Computed values

elementary step RuO3* → RuO2* + O* on Si-covered Ru(0001) with 15.7 preadsorbed Si atoms per nm², cell cross-section 1.02 nm^2 by harmonic transition-state theory on RPBE//rev-vdW-DF2 (remark: the barrier may be far too high, as the path may not begin at the reactant's lowest pose; the layer is metastable; only an estimate, as no saddle converged) → log₁₀(k_−1/s⁻¹), reverse step, per site with θ = 1 for each reacting adsorbate, T = 300 °C 1.9
Ti3SiC2 (titanium silicon carbide) (space group P6_3/mmc, #194), interstitial O atom, lowest-energy site, O referenced to H2O with H2 as by-product by r²SCAN+rVV10 on rescaled r²SCAN geometries (remark: not checked against measurements; the lowest interstitial has a host atom off its site, which may take a high barrier to reach) → E_sol (no ZPE) -0.34 eV, heat of solution with the ZPE correction calculated in r2SCAN -0.56 eV
H-covered InN(0001) surface, reaction N2H4(g) + H* → N2H3* + H2(g) (exchange with a surface group; the molecule's H atom bonds to the surface group's H atom, and the rest of the molecule stays on the surface) at a surface In atom, H-covered to 0.75 monolayer, 1.30 nm² periodic surface cell by RPBE//r²SCAN+rVV10 (remark: not checked against measurements; other bonds change too) → adsorption energy before reaction, E(adsorbed) − E(separated) -0.97 eV, reaction energy from separated reactants to separated products -0.46 eV, reaction energy ΔE, separated reactants → adsorbed products (before desorption) -0.25 eV, E_des (product) -0.22 eV
NH2/H-terminated AlN(10-10) (one NH2 per surface Al, one H per surface N), reaction N-H* + ZrCl4 → N-ZrCl3* + HCl (first ligand exchange), slab area 0.93 nm² per cell by HSE06-D3(BJ)//r²SCAN+rVV10 (remark: not checked against measurements; other bonds change too) → reaction energy from separated reactants to separated products -0.83 eV, ΔE (separated reactants → adsorbed products, before desorption) -2.57 eV, energy cost of releasing the product molecule from the surface into the gas phase 1.74 eV
HfO2/SiO2 on Si0.75Ge0.25(001) pseudomorphically strained to Si, Si atom (bonded to 1 O at 1.64 Å, 1 S at 2.03 Å and 2 Ge at 2.43 to 2.44 Å; bonded to the added S; at the Si0.75Ge0.25/SiO2 interface at the channel's lower face) at a Si dangling bond (backed by two Ge and one O) with added S (charge -1; 0.9 Å into the amorphous SiO2 from the Si0.75Ge0.25/SiO2 interface at the channel's lower face) in a stack by r²SCAN ΔSCF on HSE06 geometries (remark: atoms' shifts narrowly missed their lab check; one small model of the interface; the alloy is an ordered stand-in; the frozen core made Si's shifts 12% too large in test molecules) → Si 2p XPS peak shift towards higher binding energy from the mean peak position inside defect-free Si0.75Ge0.25 0.78 eV
Zn2SiO4 in non-crystalline form, reaction Zn-O + HF → Zn-F + H-O of one molecule with one Zn-O bond, at one 2.03 Å bond picked for a low product, with the attacked Zn bonded to 4 O, and the leaving O to 1 Si and 2 Zn at angles of 91° and 139° to the bond, in the product by r²SCAN+rVV10 (remark: a learned potential made the glass; other bonds change too; the molecule splits at another bond first; the attacked bond doesn't fully break) → net atomic charge on the attacked Zn (Bader) 1.38 e, atoms-in-molecules (AIM) net charge of the leaving oxygen -1.47 e, Bader charge of the fluorine from the molecule -0.77 e, net Bader charge on the transferring H 0.67 e
amorphous In-Ga-Zn oxide (In:Ga:Zn = 4:1:1), O atom (of a hydroxyl; neighbours In at 2.28 Å (which has 6 O), In at 2.41 Å (6 O), In at 2.48 Å (6 O); H at 0.965 Å; 0.97 Å from the defect) at interstitial H (charge +1; as a hydroxyl; nearest metals In at 2.7 Å, Zn at 2.7 Å, Zn at 2.8 Å, In at 2.8 Å and In at 2.9 Å) by r²SCAN ΔSCF (remark: a learned potential made the glass; without the cell's charged background, about 0.2 eV higher per unit of positive charge) → O 1s XPS binding energy shift vs. the mean over O atoms in the defect-free film 1.62 eV
InP (space group F-43m), Ga on P's site at the In core of the 90° Shockley partial, Burgers vector 1/6⟨112⟩, line along ⟨110⟩, glide plane (111), core structure: glide set, with the double-period reconstruction, one defect per 16.7 Å of line by r2SCAN meta-GGA (remark: this method missed its lab check in Si; includes the potential of a charged line, which depends on the cell) → binding energy of the defect to the dislocation, positive for attraction, Fermi level 64% of the way from VBM to CBM, charge state +2 at the core vs -1 in the bulk 1.52 eV, defect–dislocation binding energy for q = +1, positive for attraction 2.10 eV